Computed values

crystal & space group & theory & ρ [g/cc] & decomposition energy ΔE$_d$ (compound minus competing phases) [meV/atom] & E$_{coh}$ [eV per atom] \\
\hline
MgHgTe2 & I-42d & r2SCAN+rVV10 & 5.86 & 15 & 2.47 \\